DFT results

amorphous Fe37Co34B17W12 by DFT (r2SCAN) (remark: a learned potential made the glass) -> dens. 9.774 g/cm3, average number of nearest neighbors per atom 12.2, average bond length 2.498 Å, formation energy E_f 0.0951 eV atom⁻¹
amorphous aluminum lanthanum silicon oxide (Al₀.₆La₀.₂₉Si₀.₁₁O₁.₅₅₅) by r2SCAN+rVV10 (remark: a learned potential made the glass) -> dens. 4.127 g/cm3, Young's modulus of elasticity 100 GPa, average cation coordination number 5.04, average bond length 2.067 Å, formation energy E_f -3.38 eV atom⁻¹
amorphous Al49Si28Hf23 oxide by r2SCAN+rVV10 (remark: a learned potential made the glass) -> dens. 4.479 g/cm3, Young's modulus of elasticity 123 GPa, average cation coordination number 4.81, average bond length 1.862 Å, formation energy E_f -3.24 eV atom⁻¹
amorphous Sb-Te-Ge (35 at.% Te and 23 at.% Ge, balance Sb) by r2SCAN with HSE06's shift (remark: a learned potential made the glass; this method failed a lab check: Tauc gap, between like materials) -> computed Tauc gap 0.414 eV
amorphous Se-As-S (17 at.% As and 5 at.% S, balance Se) by r2SCAN+rVV10 (remark: a learned potential made the glass) -> dens. 4.191 g/cm3, Young's modulus of elasticity 13.7 GPa, average number of nearest neighbors per atom 2.17, average bond length 2.378 Å, formation energy E_f 0.0485 eV atom⁻¹
amorphous SiZrON (35 at.% Si, 3.5 at.% Zr, 30.8 at.% O and 30.8 at.% N) by DFT (r2SCAN) (remark: a learned potential made the glass) -> static relative permittivity ε_r 7.06
amorphous Hf71Al29 oxynitride with 33% N by r2SCAN with HSE06's shift (remark: a learned potential made the glass) -> computed Tauc gap 3.79 eV, real part of the refractive index at 633 nm 2.238
amorphous zirconium hafnium lanthanum oxide (Zr₀.₆₃Hf₀.₃₂La₀.₀₅O₁.₉₇₅) by r2SCAN with HSE06's shift (remark: a learned potential made the glass) -> computed Tauc gap 5.23 eV, real part of the refractive index at 633 nm 2.145